DFT results

formula & symmetry & method & result \\
\hline
TaS3 & C2/m & r2SCAN+rVV10 & mean Bader basin volume (Ta) 11.6 Å³; mean Bader basin volume (S) 22.2 Å³ \\
tetragonal ScHfIn & I4mm & r²SCAN & mean Bader basin volume (Sc) 13.2 Å³; mean Bader basin volume (Hf) 25.4 Å³; mean Bader basin volume (In) 28.7 Å³ \\
LaMn4Sn6 & I-42m & r²SCAN & mean Bader basin volume (La) 24.4 Å³; mean Bader basin volume (Mn) 14.2 Å³; mean Bader basin volume (Sn) 27.5 Å³ \\
eta-carbide W$_{6}$Fe$_{6}$C & - & r²SCAN & mean Bader basin volume (W) 15.3 Å³; mean Bader basin volume (Fe) 10.9 Å³; mean Bader basin volume (C) 9.6 Å³ \\
monoclinic Hg$_{2}$Sn$_{3}$S$_{8}$ & C2/m & r2SCAN+rVV10 & mean Bader basin volume (Hg) 23.5 Å³; mean Bader basin volume (Sn) 14.8 Å³; mean Bader basin volume (S) 26.1 Å³ \\
triclinic Pd$_{2}$Cu$_{4}$Au$_{5}$ & P$\bar{1}$ & r²SCAN & mean Bader basin volume (Pd) 15.5 Å³; mean Bader basin volume (Cu) 11.3 Å³; mean Bader basin volume (Au) 17.7 Å³ \\
orthorhombic BaCu$_{2}$Ge & Pmmn & r²SCAN & mean Bader basin volume (Ba) 28.8 Å³; mean Bader basin volume (Cu) 16.7 Å³; mean Bader basin volume (Ge) 24.9 Å³ \\
orthorhombic CuSn & Pnma & r²SCAN & mean Bader basin volume (Cu) 14.7 Å³; mean Bader basin volume (Sn) 22.5 Å³ \\
monoclinic Ca$_{3}$Zn$_{2}$Si$_{4}$ & C2/m & r²SCAN & mean Bader basin volume (Ca) 14.3 Å³; mean Bader basin volume (Zn) 20.0 Å³; mean Bader basin volume (Si) 26.3 Å³ \\
hexagonal Sc$_{6}$AgTe$_{2}$ & P$\bar{6}$2m & r²SCAN & mean Bader basin volume (Sc) 15.2 Å³; mean Bader basin volume (Ag) 37.2 Å³; mean Bader basin volume (Te) 37.7 Å³ \\
rhombohedral CaMgAsI & R$\bar{3}$m & r2SCAN+rVV10 & mean Bader basin volume (Ca) 14.4 Å³; mean Bader basin volume (Mg) 6.8 Å³; mean Bader basin volume (As) 44.4 Å³; mean Bader basin volume (I) 51.0 Å³ \\
orthorhombic Pb$_{4}$As$_{2}$S$_{6}$ICl & Pmn2$_{1}$ & r2SCAN+rVV10 & mean Bader basin volume (Pb) 24.7 Å³; mean Bader basin volume (As) 19.2 Å³; mean Bader basin volume (S) 26.0 Å³; mean Bader basin volume (I) 40.2 Å³; mean Bader basin volume (Cl) 30.5 Å³ \\
triclinic La$_{10}$Bi$_{8}$O$_{27}$ & P1 & r²SCAN & mean Bader basin volume (La) 18.7 Å³; mean Bader basin volume (Bi) 26.3 Å³; mean Bader basin volume (O) 15.5 Å³ \\
ScZr2AgN & No. 123 & r²SCAN & mean Bader basin volume (Sc) 11.4 Å³; mean Bader basin volume (Zr) 16.1 Å³; mean Bader basin volume (Ag) 31.1 Å³; mean Bader basin volume (N) 13.0 Å³ \\
tetragonal La$_{2}$Ni$_{4}$GeP$_{3}$ & P$\bar{4}$m2 & r²SCAN & mean Bader basin volume (La) 19.3 Å³; mean Bader basin volume (Ni) 12.5 Å³; mean Bader basin volume (Ge) 15.6 Å³; mean Bader basin volume (P) 17.6 Å³ \\
ZrCoAl4 & Pmma & r²SCAN & mean Bader basin volume (Zr) 16.7 Å³; mean Bader basin volume (Co) 29.9 Å³; mean Bader basin volume (Al) 11.9 Å³ \\